[r2SCAN] cubic Ti2NbV (F-43m): magnetic polarization J = 0.043 T, spin polarization at the Fermi level = 54 %